Crystal & Space group & System & Method & Result \\
\hline
monoclinic Ba$_{12}$Mg$_2$ZrAs$_8$Te$_4$ & P2 & - & r2SCAN+rVV10 & shear modulus 19 GPa; Young's modulus 48 GPa \\
trigonal Li$_2$Be$_7$Nb$_2$O$_{11}$ & P3m1 & - & r2SCAN & density 4.20 g/cm³; energy above competing phases 51 meV/atom; cohesive energy 6.15 eV/atom \\
Ca2MnAl2GeSi2 & P3m1 & - & r2SCAN & formation energy -0.35 eV per atom \\
triclinic Hf$_7$SnO$_{16}$ & P1 & point defect V$_{\mathrm{O}}$ & the study of a defect in HSE06 (with r2SCAN's lattice and size correction) & defect's donor level by HSE06, below the conduction-band bottom 2.36 eV; distance of the anion vacancy's deepest level from a band edge, by HSE06 2.36 eV \\